Formula  Space group  Case  Theory  Remark  Formation energy from the elements [eV atom⁻¹]  observed
Sn2Ag3Au3  No. 25  -  PBEsol  doubtful: it includes the strain energy of another functional's geometry  -0.04  -
NbTaO5  No. 6  -  r2SCAN  doubtful: it includes the strain energy of another functional's geometry  -2.91  -
VZr2N3  No. 164  -  PET-OMat-S (machine-learned potential)  -  -1.50  -
AlSc2YN4  No. 1  P1-ordered, unlike-pair fraction 58%  PBE  doubtful: it includes the strain energy of another functional's geometry  -1.52  -
TaSnTiSe6  -  freestanding sheet  optB88-vdW  -  -0.66  -
double perovskite AgCs2AsCl6  No. 225  -  PBEsol  doubtful: it includes the strain energy of another functional's geometry  -1.26  -
Si3GeSn2  Imm2  -  PBEsol  -  0.11  -
Mn4Al3C2  P4/mmm  -  PBE  -  -0.07  -
Al3YB2N6  No. 156  -  r2SCAN  doubtful: it includes the strain energy of another functional's geometry  -0.99  -
Re2NbTa  No. 12  -  LDA  doubtful: it includes the strain energy of another functional's geometry  -0.14  -
Al4Ga2PAs5  No. 156  -  PBE+D3(BJ)  doubtful: it includes the strain energy of another functional's geometry  -0.41  -
Ni2Pd  No. 164  -  PBE  -  0.07  -
Au2K2I3F3  No. 42  -  SevenNet-0 (machine-learned potential)  -  -1.23  -
AlSb  No. 205  -  PET-MAD-S 1.6 (machine-learned potential)  -  -0.13  AlSb (zincblende, F-43m): formation enthalpy -50.2 kJ/mol (300 K)
ZnPb2SeTe2  No. 156  -  PBE  doubtful: it includes the strain energy of another functional's geometry  -0.35  -
AlGaInAs3  No. 8  -  PBE  doubtful: it includes the strain energy of another functional's geometry  -0.34  -
CrMn2GaN  Pmm2  -  LDA  -  -0.46  -
Ga4Cr  No. 12  -  r2SCAN  doubtful: it includes the strain energy of another functional's geometry  0.06  -
Cr2HfTiN4  P2/m  -  PBE  -  -1.10  -
In5P3As2  No. 44  -  PBEsol  -  -0.20  -
M-type TaLuO4  No. 15  -  MACE-MPA-0 (machine-learned potential)  -  -3.46  -
Ge4S2SeTe  No. 6  -  rev-vdW-DF2  -  -0.25  -
HfV3O8  Cm  -  PBEsol  -  -2.69  -
MoReTe4  P-6m2  -  PBEsol  doubtful: it includes the strain energy of another functional's geometry  0.05  -